| compound | space group | case | functional | result |
|---|---|---|---|---|
| FePtNi | P3m1 | -1.5% biaxial strain in the (0001) plane, other dimensions held | MACE-MPA-0 (machine-learned potential) | energy relative to the unstrained cell 9.293 meV/atom; mean in-plane stress, positive in tension -7.817 GPa |
| GeSi3C3Sn | Pm | pressurized to 7.5 GPa | DFT-r2SCAN | density of states within about 0.2 eV of the Fermi level 0.085 states/eV per atom |
| potassium cobalt oxide KCoO4 | I41/a | - | DFT-PBE | density 2.659 g/cm³; mean distance to the nearest neighbour 1.847 Å; lattice constant a 5.414 Å; lattice constant c 13.81 Å; mean distance from the Co site to its 4 nearest neighbours 1.637 Å |
| Mg5Zn2O7 | R-3m | -0.75% uniaxial strain along [11-20] | CHGNet 0.3.0 (machine-learned potential) | volume 9.8 Å³ per atom |
| scandium yttrium indium oxide ScY2InO6 | R3 | - | DFT-PBEsol | energy of formation -3.14 eV per atom |
| NbSbCl | R3m | - | DFT (LDA) | mean Fermi velocity 4.460 10⁵ m/s |
| ordered Ba0.5Sr0.5TiO3 | P4/mmm | - | DFT-PBE | mean electron mass 0.55 electron masses |
| ordered Cd0.75Zn0.25Se0.25Te0.75 | R3m | - | DFT-r2SCAN | hole mass (harmonic mean over directions) 0.238 m_e |